| Formula | Method | Remark | Formation energy (against Mo(s), CH4(g), HF(g), H2O(g) and H2(g)) [eV] |
|---|---|---|---|
| MoO2(C2H5)F adsorbed on Mo(110) | rev-vdW-DF2 | this method missed its lab check; some starts fell apart, so it may be short-lived | -2.54 |